With BLYP, we obtain for Zr2GeSiS2 [P-4m2] a bulk modulus of 106 GPa.
With MACE-MPA-0 (machine-learned potential), we obtain for AuIn3 [P4/mmm] (remark: doubtful: it relaxed to a cell whose proportions differ from the given one's by over 8%) a bulk modulus of 40 GPa.
With PBE, we obtain for rock-salt NdSe a bulk modulus of 64 GPa.
Calculations on La2AsO2 [I4/mmm] with MACE-MPA-0 (machine-learned potential) yield a bulk modulus of 96 GPa.
Calculations on Ga2Al3P4As [Imm2] with MACE-MPA-0 (machine-learned potential) yield a bulk modulus of 89 GPa.
Calculations on Co5Pd [P-3m1] with EAM (force field) yield a bulk modulus of 183 GPa.
Calculations on Zn2HgSeTe2 [P3m1] with Stillinger-Weber (force field) yield a bulk modulus of 54 GPa.
Experiment gives Fe (Fm-3m) a bulk modulus of 127 GPa (fcc, zero-pressure term of linear pressure fit, synchrotron X-ray diffraction). With PBE, we obtain for fcc Fe (remark: not the ground state) a bulk modulus of 212 GPa.
Experiment gives BeO (P63mc) a bulk modulus of 210 GPa (bromellite). With PBEsol, we obtain for wurtzite BeO [P63mc] a bulk modulus of 217 GPa.
As measured, Pt (Fm-3m) has a bulk modulus of 278.3 GPa (300 K). Calculations on face-centered cubic Pt with PBEsol yield a bulk modulus of 290 GPa.
With Stillinger-Weber (force field), we obtain for Cd2Zn6S7Se [P3m1] a bulk modulus of 82 GPa.
Experiment gives TaC (Fm-3m) a bulk modulus of 330 GPa. Calculations on rock-salt TaC [Fm-3m] with revPBE yield a bulk modulus of 321 GPa.
Calculations on In2GaAlS6 [R3] (R3 configuration, 88% heteroatomic pairs) with PET-OMAD-S (machine-learned potential) yield a bulk modulus of 85 GPa.
With MACE-MPA-0 (machine-learned potential), we obtain for Hf2PtGa [Pmmm] a bulk modulus of 140 GPa.
With PBE, we obtain for Pb4MgSe3Te2 [R3m] a bulk modulus of 45 GPa.
Calculations on MgSnN2 [I-42d] with PBEsol yield a bulk modulus of 129 GPa.
Calculations on Ag2S [Fm-3m] with PBEsol (remark: doubtful) yield a bulk modulus of 82 GPa.
Experiment gives CuBr (F-43m) a bulk modulus of 38.7 GPa. With GFN1-xTB (tight binding), we obtain for beta-CuBr a bulk modulus of 50 GPa.
With PET-OMat-S (machine-learned potential), we obtain for TaMnFe [Amm2] a bulk modulus of 203 GPa.
With PET-MAD-S 1.6 (machine-learned potential), we obtain for CsAgF2 [R-3m] a bulk modulus of 45 GPa.
With PBEsol, we obtain for Sc3Y2N5 [R-3m] a bulk modulus of 191 GPa.
With PBEsol+D3, we obtain for ZnSiN2 [R3m] a bulk modulus of 189 GPa.
Calculations on Sc2O2Se [I4/mmm] with SevenNet-0 (machine-learned potential) yield a bulk modulus of 94 GPa.
In experiments on unstrained WSe2 (P63/mmc), the bulk modulus is 72 GPa. Calculations on WSe2 [P63/mmc] (on the lattice of WS2) with r2SCAN+rVV10 yield a bulk modulus of 112 GPa.